Simulation summary

| formula | system | method | remark | result |
|---|---|---|---|---|
| reaction WOF4 + HN(CH3)2 → WO(N(CH3)2)F3 + HF in the gas phase | - | CCSD(T)//ωB97X-D3(BJ) | the same calculation in ωB97M-V missed its lab check on transition metals' reaction enthalpies | enthalpy of reaction at 298 K 12.4 kJ mol⁻¹ |
| bare β-Mo2N(001) | ordered monolayer of the amine C6H7N (R-NH2 → RNH2*, R = phenyl), 3.69 molecules/nm², 2 per cell | optB88-vdW on rev-vdW-DF2 geometries | this kind of calculation missed its lab check; r2SCAN+rVV10's magnetism here may be an artefact; such changes were mostly too negative; noisy by about 0.05 eV; a ring has leant over, and binds through its carbons | work function difference (coated minus uncoated) -1.33 eV |
| amorphous oxide of In and Zn in the atomic ratio 5:1 | H atom (neighbours Zn at 1.64 Å (which has 2 O), In at 1.91 Å (6 O); nearest O at 2.35 and 2.39 Å) at an O vacancy with one H 2.3 Å away (charge -1; as H on metal; the missing O was bonded to 1 In and 2 Zn; the metals nearest to the vacant site are Zn at 1.5 Å, Zn at 1.6 Å, In at 1.8 Å, In at 3.0 Å and In at 3.7 Å) | r2SCAN | such values missed their lab check, which had only other elements; a learned potential made the glass; it may ionize in a larger cell; metals trap two of the electrons, and in HSE06 such forms are almost never as stable as charge +1 | quadrupolar coupling C_Q(²H) 0.067 MHz; electric field gradient asymmetry parameter 0.34 |
| the reaction Hf(NH3)I* → HfI* + NH3* on Hf/N-terminated HfN(100) | - | r2SCAN+rVV10//rev-vdW-DF2 | this method puts whole depositions too far uphill | reaction energy at infinite separation of the adsorbed species 0.10 eV |